Simulation summary

We ran r²SCAN on Cd2PAt (I-42d, No. 122) and found that its calculated band gap Eg is 1.14 eV. We ran vdW-DF3-opt2 on Be2HgSSe2 (Cmc21, No. 36) and found that its cell volume per atom is 19.4 Å³ per atom. When Pb2Cd2S3Te (Pm) (+4.5% uniaxial strain along [010], other dimensions held) is calculated with LDA, the strain energy per atom is 10.00 meV/atom and the uniaxial tensile stress (negative in compression) is 2.469 GPa. We ran PET-OMat-S (machine-learned potential) on Ag2HgPbS2Se2 (Fmm2) and found that its shear modulus (VRH average) is 12.37 GPa, its Hill Young's modulus EH is 33.96 GPa, its Poisson's ratio (Hill) is 0.373, its longitudinal acoustic velocity (polycrystalline average) is 3.117 km/s, its aggregate shear-wave velocity VS is 1.405 km/s and its elastic-constant Debye temperature TD is 155.3 K. When Mo5W intermetallic (P4/mmm, No. 123) is calculated with r²SCAN, the intraband plasma frequency ωp (isotropic average) is 7.983 eV, the basal-plane Drude plasma energy ħω_p is 8.049 eV, the c-axis Drude plasma frequency is 7.848 eV, the ⟨ρλ⟩ (orientational average) is 6.991 10⁻¹⁶ Ω m², the product of resistivity and electron mean free path in the ab plane is 6.942 10⁻¹⁶ Ω m² and the ρ × λ parallel to the c axis is 7.090 10⁻¹⁶ Ω m². When yttrium scandium germanide (Y3ScGe4) (Cm, No. 8) is calculated with SevenNet-0 (machine-learned potential), the cell volume per atom is 22.2 Å³ per atom. When SrCa2F6 (P-31m) is calculated with PET-MAD-S 1.6+D3(BJ) (machine-learned potential), the shear modulus (VRH average) is 22.32 GPa, the Hill Young's modulus EH is 59.05 GPa, the C11 is 105.0 GPa, the C12 is 56.66 GPa, the C13 is 48.87 GPa and the C33 is 48.25 GPa. We ran SevenNet-l3i5 (machine-learned potential) on τ-manganese aluminum ((110) in-plane biaxial strain of -2.4%, no out-of-plane cell relaxation) (remark: without LO-TO splitting) and found that its ω_max(Γ) is 343 cm⁻¹. When lithium silver indium chloride (Li2AgInCl6) (R3, No. 146) is calculated with PBEsol, the compression modulus is 32 GPa. When ScTaO4 (scandium tantalate) (C2/c, No. 15) is calculated with PBEsol, the mean Sc-site bond distance (CN = 8) is 2.230 angstrom. When K2ZnGeCl6 (R3, No. 146) ((10-10) in-plane biaxial strain of +3%, no out-of-plane cell relaxation) is calculated with B3LYP, the calculated lowest direct band-gap energy E_dir is 5.241 eV, the strain energy per atom is 3.173 meV/atom and the average in-plane normal stress (+ tensile, − compressive) is 0.445 GPa. We ran PBEsol on Ba4SbSe2Br (I4/mmm, No. 139) and found that its formation energy per atom is -1.81 eV/atom. We ran HSE06 on TaNbMoNi intermetallic (F-43m, No. 216) (remark: doubtful: a missing or small moment may come from starting with too little spin, or none) and found that its DOS within ~0.2 eV of EF is 0.834 states/eV per atom and its Fermi-surface average of vF is 3.802 10⁵ m/s. We ran B1WC on ordered Cd0.2Hg0.4Zn0.4Se (R3m, No. 160) (at the lattice parameters of CdHg2Zn2S5) and found that its calculated band gap Eg is 0.87 eV. When ordered Ga0.25Al0.75P0.75Sb0.25 (Cm, No. 8) (uniaxial [010] strain of -1%) is calculated with PET-OMat-S (machine-learned potential) (remark: without LO-TO splitting), the ω_max(Γ) is 411 cm⁻¹. When In2Te5 (diindium pentatelluride) (I4/m, No. 87) ((001) in-plane biaxial strain of -4.5%, no out-of-plane cell relaxation) is calculated with HSE12s, the minimum optical phonon frequency ω_min at the Γ point (imaginary modes negative) is 44.25 cm⁻¹.